At the MACE-MPA-0+D3(BJ) (machine-learned potential) level, ordered AlTa0.5Nb0.5O4 (Cm) (under biaxial strain of -1.5% in the (001) plane) shows an energy relative to the unstrained cell of 5.891 meV/atom and a mean in-plane stress, positive in tension of -5.338 GPa. According to DFT-PBE, GaScBN3 (P3m1) (lattice parameters set to GaAlBN3 values) has a mean electron mass of 0.85 m_e. At the DFT-PBEsol level, silver manganese nitride (Ag2MnN2) (P-3m1) shows a net moment of 0.48 μB/atom. According to MACE-MPA-0+D3(BJ) (machine-learned potential), lithium bismuth chloride (LiBiCl4) (C2/m) has a bulk modulus of 12 GPa. According to GLLB-SC, VPO5 (C2/m) (+4.5% shear strain between [010] and [100]) has a calculated smallest direct gap of 3.484 eV. According to DFT (LDA), ordered Sn0.5Ge0.5S (Pmn2_1) (+5.4% shear, axes [001] and [100]) has a hole mass (harmonic mean over directions) of 0.311 m_e. According to RPBE, Ta2S5 (P2/m) (remark: doubtful: it includes the strain energy of another functional's geometry) has an energy relative to the C2/m structure of 97.83 meV/atom. At the PBE+D3(BJ) level, In5NP3As (Cc) (Cc order with 47% unlike pairs) shows an energy of formation of -0.09 eV/atom.